Calculations on cyclo[CH₂CH₂CH₂CHCH](ads) on Co(0001) with rev-vdW-DF2 yield a minimum adsorbate–surface C–Co distance of 2.06 angstrom, a minimum adsorbate–surface H–Co distance of 1.83 angstrom and a longest C–C bond in the adsorbed species of 1.54 angstrom.